Computed values

According to r2SCAN+D3(BJ), Ca2O7SrZr2 in I4/mmm, No. 139 has an electron effective mass m* of 0.54 m_e. According to HISS, ordered NaGaTe0.5Se1.5 in C2, No. 5 has an electron effective mass m* of 0.23 m_e. According to WC, O2SeSrZr in P4mm, No. 99 has an electron effective mass m* of 0.45 m_e. According to HISS+SOC, N6Zn in C2, No. 5 (remark: doubtful) has an electron effective mass m* of 1.45 m_e. According to MN15-L, Ca2Cd3Se4Te in Cm, No. 8 has an electron effective mass m* of 0.34 m_e. According to LDA, NaYSSe in R3m has an electron effective mass m* of 0.48 m_e. At the HSE03 level, Ba2O4PbSr in P4/mmm, No. 123 shows an electron effective mass m* of 0.38 m_e. At the vdW-DF3-opt1 level, C2LiS2 in C2/m, No. 12 shows an electron effective mass m* of 0.50 m_e. At the rSCAN level, Al3AsCd3Sb2Se3 in Cm, No. 8 shows an electron effective mass m* of 0.12 m_e. At the OFR2 level, MgCdO2 in C2/c shows an electron effective mass m* of 0.25 m_e. At the r2SCAN level, CsInO4RbTl in P2/m, No. 10 shows an electron effective mass m* of 0.31 m_e. At the TM level, Ca4N2BrI in R-3m shows an electron effective mass m* of 0.55 m_e.